DFT results

NbV2Sb (Ama2) was studied in GGA-PBEsol, where its N(E) within ~0.2 eV of EF equals 0.639 states/eV per atom, its G_Hill equals 86.36 GPa, its Hill Young's modulus EH equals 224.4 GPa, its Poisson's ratio (Hill) equals 0.299, its vL (polycrystal) equals 6.003 km/s and its aggregate shear-wave velocity VS equals 3.214 km/s.
Within mBEEF, MgSc4Al5 (P4/mmm) (biaxially strained by +3% in the (001) plane) is found to have a N(E) within ~0.2 eV of EF of 0.542 states/eV per atom.
Within rMGGAC, 2H-NbS2 ([11-20] axis strained by +2%, remaining dimensions unchanged) is found to have a N(E) within ~0.2 eV of EF of 0.930 states/eV per atom.
Within r²SCAN, Ti3IrPdIn3 (P-6) is found to have a N(E) within ~0.2 eV of EF of 0.684 states/eV per atom.
Within GGA-PBEsol, Au (Fm-3m) is found to have a N(E) within ~0.2 eV of EF of 0.285 states/eV per atom and an average electron speed at the Fermi level of 13.38 10⁵ m/s.
Ba2RuMgN (P4/mmm) was studied in GGA-PBEsol, where its N(E) within ~0.2 eV of EF equals 0.556 states/eV per atom, its G_Hill equals 26.08 GPa, its Hill Young's modulus EH equals 67.73 GPa, its elastic stiffness coefficient c11 equals 95.46 GPa, its elastic stiffness coefficient c12 equals 4.65 GPa and its elastic stiffness coefficient c13 equals 28.47 GPa.
TaIn2 (P6222) was studied in HSE, where its N(E) within ~0.2 eV of EF equals 0.498 states/eV per atom.
Within GGA-PBEsol, PdNi4Ag (F-43m) is found to have a N(E) within ~0.2 eV of EF of 1.517 states/eV per atom.